According to MACE-MPA-0 (machine-learned potential), IrNi5 (C2/m) has a minimum optical phonon frequency ω_min at the Γ point (imaginary modes negative) of 128.7 1/cm.
At the MACE-MPA-0 (machine-learned potential) level, FeRh2Ge (I4/mmm) shows a minimum optical phonon frequency ω_min at the Γ point (imaginary modes negative) of 101.1 1/cm.
According to SevenNet-0 (machine-learned potential), CuNiMo (P-6m2, #187) has a minimum optical phonon frequency ω_min at the Γ point (imaginary modes negative) of 30.60 1/cm.
According to PBEsol, Ga4YbMg (P-6m2, #187) has a minimum optical phonon frequency ω_min at the Γ point (imaginary modes negative) of 105.5 1/cm.
At the MACE-MPA-0+D3(BJ) (machine-learned potential) level, Pt4HfS4Se6 (Cm, #8) shows a minimum optical phonon frequency ω_min at the Γ point (imaginary modes negative) of 34.07 1/cm.
According to MACE-MPA-0 (machine-learned potential), YNi2Ge (P63/mmc) has a minimum optical phonon frequency ω_min at the Γ point (imaginary modes negative) of 76.09 1/cm.
According to MACE-MPA-0 (machine-learned potential), InZn3Ca2 (Cm, #8) has a minimum optical phonon frequency ω_min at the Γ point (imaginary modes negative) of 61.53 1/cm.
At the PBEsol level, KCdBiCl6 (P312) shows a minimum optical phonon frequency ω_min at the Γ point (imaginary modes negative) of 33.98 1/cm.
According to PBEsol, NiGe4 (P4/nbm, #125) has a minimum optical phonon frequency ω_min at the Γ point (imaginary modes negative) of -44.74 1/cm.
At the MACE-MPA-0 (machine-learned potential) level, AlAg2BO4 (I-4, #82) shows a minimum optical phonon frequency ω_min at the Γ point (imaginary modes negative) of 70.54 1/cm.
According to SevenNet-l3i5 (machine-learned potential), FeCoScGe2 (I-4m2, #119) has a minimum optical phonon frequency ω_min at the Γ point (imaginary modes negative) of 102.9 1/cm.
At the PET-OMat-S (machine-learned potential) level, Nb8Ni (I4/mmm) shows a minimum optical phonon frequency ω_min at the Γ point (imaginary modes negative) of 110.3 1/cm.